Compound  Space group  System  Functional  Result  experiment
(211)-oriented MgHfGa<sub>2</sub> surface  P4/mmm, #123  -  DFT (PBEsol)  work function 3.85 eV  -
Ba<sub>2</sub>WO<sub>5</sub>  Pnma, #62  -  HSE06 hybrid DFT  volume 15.4 Å³ per atom  -
CaMg2AsP  P3m1  temperature: 300  r2SCAN meta-GGA  lattice thermal conductivity in its best direction at 300 K by the Boltzmann equation in r2SCAN 6.56 W/(m K); mean lattice thermal conductivity with one isotope of each element at 300 K by the Boltzmann equation in r2SCAN 6.04 W/(m K); share of the heat-carrying phonons' scattering that is by four-phonon collisions at 300 K by the Boltzmann equation in r2SCAN 5.3 %; free path beyond which half of the heat is carried at 300 K by the Boltzmann equation in r2SCAN 27.0 nm; lattice thermal conductivity along a at 300 K by the Boltzmann equation in r2SCAN 6.56 W/(m K); lattice thermal conductivity along b at 300 K by the Boltzmann equation in r2SCAN 6.56 W/(m K)  -
Cu<sub>3</sub>TaTe<sub>4</sub>  P-43m, #215  temperature: 300, bands: hse06, carriers: holes, doping: 19  strained cells' levels (r2SCAN, without spin-orbit coupling)  holes' deformation potential 1.2 eV  -
BeTe  F-43m  carriers: holes  a thermal average over PBEsol's bands (fitted to HSE06's, with spin-orbit coupling)  holes' conductivity mass on HSE06's bands 0.400 mₑ  -
Tl<sub>12</sub>GeO<sub>4</sub>(TeO<sub>3</sub>)<sub>4</sub>  I-43m, #217  -  an independent-particle absorption spectrum (r2SCAN, shifted to HSE06's gap)  calculated height of the onset of absorption above the band gap 0.03 eV; birefringence at 589 nm 0.000; refractive index at 589 nm 2.36  -
MgFeF<sub>4</sub>  P2<sub>1</sub>/m, #11  temperature: 300  Boltzmann equation in PET-OMat, on a structure that the potential relaxed and DFT didn't  share of the lattice thermal conductivity that is tunnelling between modes at 300 K by the Boltzmann equation in a learned potential 8.86 %; share of the heat-carrying phonons' scattering that is by four-phonon collisions at 300 K by the Boltzmann equation in a learned potential 9.5 %; free path beyond which half of the heat is carried at 300 K by the Boltzmann equation in a learned potential 14.2 nm; lattice thermal conductivity along a at 300 K by the Boltzmann equation in a learned potential 3.69 W/(m K); lattice thermal conductivity along b at 300 K by the Boltzmann equation in a learned potential 10.14 W/(m K); lattice thermal conductivity along c at 300 K by the Boltzmann equation in a learned potential 4.20 W/(m K)  -
CdIn2Sn  P4/mmm  -  r2SCAN+rVV10, from the Fermi surface  mean plasma frequency 9.28 eV  -
Pt<sub>2</sub>SnO<sub>6</sub>  Pm, #6  temperature: 300  Boltzmann equation in PET-MAD, on a structure that the potential relaxed and DFT didn't  mean lattice thermal conductivity at 300 K by the Boltzmann equation in a learned potential 45.41 W/(m K); lattice thermal conductivity in its best direction at 300 K by the Boltzmann equation in a learned potential 93.46 W/(m K); lattice thermal conductivity in its worst direction at 300 K by the Boltzmann equation in a learned potential 8.05 W/(m K); ratio of the best direction's lattice thermal conductivity to the worst's at 300 K by the Boltzmann equation in a learned potential 11.60; mean lattice thermal conductivity with one isotope of each element at 300 K by the Boltzmann equation in a learned potential 47.17 W/(m K); mean width of the phonons, as a share of their frequency, at 300 K by the Boltzmann equation in a learned potential 0.40 %  -
Cr2O3  R-3c  double counting: following, bands: r2scan, kelvin: 600, wavelength: 633  r2SCAN+DMFT at 600 K with no U on the anions, paramagnetic, at long wavelengths  long-wave refractive index by DMFT 2.53  Cr2O3 (R-3c): refractive index = 2.5 (at 589.3 nm, 293 K)
Hg<sub>4</sub>Ni<sub>4</sub>OF<sub>13</sub>  F-43m, #216  -  r2SCAN, from the optical spectrum  plasma energy of the free electrons 1.88 eV  -
Cu<sub>6</sub>AsSe  P4mm, #99  -  r2SCAN+D4  bulk modulus 54 GPa  -
Cs<sub>2</sub>Pd<sub>3</sub>PtSe<sub>6</sub>  R-3m, #166  -  r2SCAN meta-GGA  volume 28.6 Å³ per atom  -
Cs2AgIn2GaTe6  C2/c  -  r2SCAN meta-GGA  net moment 0.00 μB per atom  -
Rb<sub>2</sub>CdZn<sub>2</sub>Sn<sub>2</sub>Sb<sub>6</sub>  I-42m, #121  -  r2SCAN meta-GGA  density 5.65 g/cm³; energy above competing phases 20 meV/atom; cohesive energy 2.35 eV/atom  -
Na<sub>8</sub>LiSr(CN<sub>2</sub>)<sub>5</sub>(N<sub>3</sub>)  P4/mmm, #123  -  r2SCAN meta-GGA  energy of formation -0.56 eV per atom  -